Calculated properties

r²SCAN gives a Fe1 Si64(110) slab in No. 215 (outermost layer 16 Si, subsurface 16 Si and FeSi16) a work function Φ of 4.87 eV.
r²SCAN gives a Ge1 Mn1 Pd1(11-21) slab in No. 189 (outermost layer 2 Ge, subsurface 2 Mn) a work function Φ of 4.59 eV.
r²SCAN predicts that a CuAl2-type iron distannide(110) slab (outermost layer 2 Sn, subsurface Sn) has a work function Φ of 4.45 eV.
r²SCAN predicts that a Ga2 Rh1 Ru1(110) slab in No. 225 (outermost layer Ga2 Rh1 Ru1, subsurface Ga2 Rh1 Ru1) has a work function Φ of 4.74 eV.
r²SCAN gives the (111) surface of GdH2 in Fm-3m (ending in H over Gd) a work function Φ of 2.86 eV.
r²SCAN gives a C15 HoPt2(111) slab (outermost layer a half layer of Ho, subsurface Pt) a work function Φ of 3.92 eV.
r²SCAN predicts that a β-Mn3Al9Si(10-10) slab (outermost layer 2 Al, subsurface 2 Al and Mn) has a work function Φ of 4.48 eV.
r²SCAN gives a Ba1 Sr1 Zn1(101) slab in No. 107 (outermost layer a half layer of Sr, subsurface Ba) a work function Φ of 2.46 eV.
r²SCAN gives a Ca2 In1 Ir2 Sn3(100) slab in No. 8 (outermost layer Ca, subsurface InSn) a work function Φ of 3.07 eV.
r²SCAN predicts that a Ni4 Sb1 Sn3(010) slab in No. 25 (outermost layer a half layer of SnSb, subsurface 2 Ni) has a work function Φ of 4.52 eV.
r²SCAN predicts that a Pt1 S3 Se2 Y6(100) slab in No. 12 (outermost layer Y2SeS, subsurface Y2PtS) has a work function Φ of 2.54 eV.
r²SCAN predicts that the (100) surface of Ti8ON4 in P-4m2 (ending in Ti4N2 over Ti4ON2) has a work function Φ of 3.44 eV.